Calculated properties

According to r2SCAN, an O atom (neighbours Ga at 1.80 Å (which has 4 O), Ga at 1.89 Å (3 O), Zn at 1.95 Å (5 O); 3.0 Å from the defect) at an O vacancy holding one H (charge -1; as H on metal; the missing O was bonded to 1 In, 1 Ga and 2 Zn; nearest metals Ga at 1.5 Å, In at 1.9 Å, Zn at 2.2 Å, In at 3.0 Å and In at 3.6 Å) in amorphous indium gallium zinc oxide with an atomic ratio of In:Ga:Zn = 2:1:2 (remark: such values missed their lab check; a learned potential made the glass; metals trap two of the electrons, and in HSE06 such forms are almost never as stable as charge +1) has an electric quadrupole coupling constant C_Q of the O-17 nucleus of 4.92 MHz and an asymmetry parameter η of the electric field gradient tensor of 0.43.
At the r2SCAN level, a Ga atom (bonded to 4 O at 1.84 to 1.86 Å) in a-InGaZnO4 at a low density of 4.75 g/cm³ (pristine, quenched model 3) (remark: such values missed their lab check; a learned potential made the glass) shows a ⁷¹Ga quadrupole coupling constant (C_Q) of -4.1 MHz and an asymmetry parameter η of the electric field gradient tensor of 0.50.
At the scalar-relativistic r²SCAN level, a pair of neutral P and Ni atoms in vacuum (lowest state found, E(AB) − E(A) − E(B)) (remark: not checked against measurements) shows a potential energy of interaction with the atoms 1.8 Å apart of -2.190 eV.
According to scalar-relativistic r²SCAN, a pair of neutral Au and Pb atoms in vacuum (unrestricted formalism, lowest electronic state obtained) has a net number of unpaired electrons at 1.6 Å of 1, a net number of unpaired electrons at 1.8 Å of 1, a net number of unpaired electrons at 2 Å of 1, a net number of unpaired electrons at 2.2 Å of 1 and a net number of unpaired electrons at 2.4 Å of 1.
According to HSE06-D3(BJ)//r²SCAN+rVV10, the etch step (*O)2SiF2 + HF(g) + HF(g) → (*O)SiF3 + *OH + HF(g) (HF breaking the Si-O back bond, with a second HF as the proton's relay; once the site has reacted with 1 HF) on a-SiO2 slab carrying 1.4 free OH per nm² of surface (reacting Si: initial d(Si-F) = 1.58, 1.58 Å, d(Si-O) = 1.59, 1.60 Å, 1.60 Å bond broken, 1.45 nm² supercell) (remark: not checked against measurements; a lower adsorbed state, with the proton already passed, may exist; one patch of a glass that a learned potential made; one site of one small amorphous model; the surface is metastable, as it has a lower form) has an energy of co-adsorption of both molecules prior to reaction (exothermic negative) of -0.84 eV.
According to HSE06 ΔSCF on r²SCAN+rVV10 geometries, a surface O atom (bonded to H and Hf, and to Si of the adsorbate; donating an H bond to O; 0.1 Å below the adsorbate-free surface's top heavy atom) beside intact adsorbed Si2Cl6 on hydroxylated m-HfO2(-111) with terminal and bridging OH coverages of 2.3 and 2.3 nm⁻² (coverage = 0.76/nm2) (remark: its lab check passed, but had no case like this; partly dissociated, with a bond stretched by over 18%; at best metastable, as a reacted form is lower) has an O 1s binding energy (referenced to the vacuum level of the adsorbate-free surface, calibrated to one measured line) of 536.85 eV and a XPS chemical shift of O 1s from the substrate component of 1.65 eV.
At the scalar-relativistic CCSD(T) level, a pair of neutral Mn and Cu atoms in vacuum (lowest state found, E(AB) − E(A) − E(B)) (remark: not checked against measurements; less sure, as one determinant describes the pair poorly) shows a potential energy of interaction with the atoms 0.3 Å apart of 5044.9 eV, a potential energy of interaction with the atoms 0.5 Å apart of 1169.8 eV, a potential energy of interaction with the atoms 1 Å apart of 77.43 eV and a potential energy of interaction with the atoms 1.1 Å apart of 49.05 eV.
At the r²SCAN+rVV10 level, the reaction Si-CH3 + H2 → Si-H + CH4 of one molecule with one Si-CH3 bond in hydrogenated a-SiCN containing 39 atom % H (Si36N22C28H54 supercell) (at one 1.85 Å bond picked for a low product, with the attacked Si bonded to 2 N and 2 C, and the leaving C to 3 H and 1 Si at angles of 108°, 110° and 114° to the bond, before the molecule comes) (remark: the glass is a bond-switching model) shows a net atomic charge on the attacked Si (Bader) of 2.96 e and a partial charge (Bader) on the leaving C of -0.75 e.
At the harmonic transition-state theory on optB88-vdW//rev-vdW-DF2 level, Mo(CH2CHCHCH2)2(CH2CHCCH2)* → Mo(CH2CHCHCH2)2* + CH2CHCCH2* on Mo(110) (remark: the same calculation in rev-vdW-DF2 missed its lab check on barriers; only an estimate, as no saddle converged; further bonds break past the saddle) shows a log10 k_f(200 °C) in s⁻¹ of 8.2, a log10 k_f(300 °C) in s⁻¹ of 8.9, a log10 k_f(400 °C) in s⁻¹ of 9.4 and a log10 of the reverse rate coefficient in s⁻¹ per surface site at 300 °C, for unit coverages of the reacting species of 1.1.
At the harmonic transition-state theory on rev-vdW-DF2 level, the reaction Ru(EtCp)(dmpd)* + O* → Ru(CH3C(CH2)CHC(CH2)CH2)(EtCp)* + OH* on Ru(10-15) (dmpd: 2,4-dimethylpentadienyl) (remark: this method missed its lab check on barriers; the barrier may be too low, as DFT didn't follow the whole path; the barrier may be far too high, as the path may not begin at the reactant's lowest pose) shows a log10 of the forward reaction rate per site in s⁻¹ at unit coverages and 200 °C of -7.8, a log10 of the forward reaction rate per site in s⁻¹ at unit coverages and 300 °C of -4.4, a log10 of the forward reaction rate per site in s⁻¹ at unit coverages and 400 °C of -2.0 and a log10 of the reverse rate coefficient in s⁻¹ per surface site at 300 °C, for unit coverages of the reacting species of -13.4.
According to transition-state theory on HSE06-D3(BJ)//r²SCAN+rVV10, the reaction N-H* + HfCl4 → N-HfCl3* + HCl at a full inhibitor layer of acetylacetone (enol) (bound by Hacac + NH2* → C5H7O2* + NH3; 3.4 per nm²) on a-Si3N4 with 4.3 NH2/nm² and 4.3 NH/nm² (10 Pa gas pressure, 1.16 nm² cell) (remark: not checked against measurements; an unconfirmed saddle; its edge-sharing tetrahedra may be unusually reactive; one patch of a glass that a learned potential made; the slab has a lower form; with estimated vibrations) has an Arrhenius activation energy for reaction from the adsorbed state (250 °C) of 2.95 eV, a log10(k/s⁻¹) from the adsorbed state at 250 °C of -15.3 and a log10 of the reactive sticking coefficient at 250 °C of -19.8.
At the PBEsol + dilute-defect thermodynamics level, an Al self-interstitial in Al2Sc (#227) (near-⟨1-11⟩ Al-Sc split interstitial on the Sc site) (remark: not checked against measurements) shows an effective formation energy at 300 °C in the stoichiometric crystal of 3.63 eV, an E_f^eff (300 °C, 0.2 at.% excess Al) of 3.16 eV and an E_f^eff (300 °C, 0.2 at.% excess Sc) of 4.11 eV.